First-principles data

Mg3CdTe4 (space group P-43m), interstitial Ag, an ordered alloy / HSE06 / distance from the Ag atom to its nearest neighbour, Te (charge +1) 2.84 Å